Calculated properties

melt-quenched amorphous InGaZnO4 (quench rate 270 K/ps), O atom (bonded to 1 In and 2 Zn; 3.85 Å from the defect) at interstitial H (charge -1; as H on metal; nearest metals Zn at 1.6 Å, Ga at 2.4 Å, Ga at 2.6 Å, Zn at 3.3 Å and Zn at 3.4 Å); HSE06 on r2SCAN geometries (remark: such values missed their lab check; a learned potential made the glass; usually not the lowest form at this charge; includes a lasting rearrangement of the glass); quadrupole coupling C_Q of ¹⁷O 4.69 MHz